Within HSE06//r²SCAN+rVV10, initially clean Si(111)-(2×2) adatom–rest-atom surface after adsorption of 3.9 Cl atoms per nm² (surface area of 1.53 nm² per cell) (remark: r2SCAN+rVV10 missed its lab check on level shifts) is found to have an E$_v$ of the slab's upper half relative to E$_{vac}$ of -5.93 eV and a local LUMO energy in the slab's upper half (vacuum level as zero) of -4.57 eV.